| compound | space group | system | theory | remark | substitutional energy [eV] |
|---|---|---|---|---|---|
| monoclinic Y2C3N6 | C2/m, #12 | aluminum-on-carbon substitution (Al_C) (site 1 of 2), 1 in 9 | DFT (LDA) | doubtful: it includes the strain energy of another functional's geometry | 1.2 |
| NiAs-type CuSn | - | rhodium-on-tin substitution (Rh_Sn), 1 in 16 | DFT-r2SCAN | doubtful | 1.2 |
| hexagonal SnAl5Sr5 | P-6m2, #187 | lead-on-aluminum substitution (Pb_Al) (3-fold site), 1 in 20 | optB88-vdW | doubtful: it includes the strain energy of another functional's geometry | -0.1 |
| triclinic Al3Ga2In2Sb7 | P1, #1 | arsenic-on-antimony substitution (As_Sb) (site 3 of 7), 1 in 14 | DFT-PBEsol | - | -0.2 |
| La2Ni4GeP3 | P-4m2 | Si substituting for Ge, 1 in 4 | optB88-vdW | doubtful: it includes the strain energy of another functional's geometry | -0.2 |
| tetragonal Zn2Rh4TiMg | P4/mmm, #123 | aluminum-on-zinc substitution (Al_Zn) (site 1 of 2), 1 in 8 | DFT-HSE06 | - | -2.0 |
| La2Ni2Ga | C2/c | Cd substituting for Ga, 1 in 6 | PET-OMat-S (machine-learned potential) | - | 0.7 |
| ilmenite-type nickel(II) titanate | - | chlorine-on-oxygen substitution (Cl_O), 1 in 24 | DFT-r2SCAN | not the ground state | 3.8 |
| tetragonal Mo2LaRbO8 | P4/nnc, #126 | calcium-on-rubidium substitution (Ca_Rb), 1 in 4 | DFT-PBEsol | - | -0.7 |
| Ti3ZnCN | P-3m1 | Se substituting for C, 1 in 8 | DFT-r2SCAN | - | 2.3 |
| tetragonal ZnCu4Ca2Ge3 | P-4m2, #115 | aluminum-on-zinc substitution (Al_Zn), 1 in 4 | DFT-HSE06 | - | -0.3 |
| monoclinic Si5C7 | Pm, #6 | tin-on-silicon substitution (Sn_Si) (site 5 of 5), 1 in 20 | PET-OMat-S (machine-learned potential) | - | 3.4 |